Computed values

InGaZnO₄ in the amorphous phase, O atom (bonded to 2 In and 1 Zn; 3.53 Å from the defect) at an O vacancy (charge +2; the missing O was bonded to 1 In, 1 Ga and 1 Zn; nearest metals Ga at 2.1 Å, Zn at 2.1 Å, In at 2.5 Å, Ga at 3.0 Å and Zn at 3.4 Å) | r²SCAN (remark: such values missed their lab check; a learned potential made the glass) | C_Q (e²qQ/h) of ¹⁷O 5.07 MHz | EFG asymmetry parameter η 0.75